{"formula": "Rb₄Cl₃F", "sg": "Pm-3m", "xc": "PBEsol", "remark": "doubtful: the cell and its end members may not have kept one structure", "energy of mixing from RbCl and RbF in the Fm-3m structure [meV/atom]": 59.85}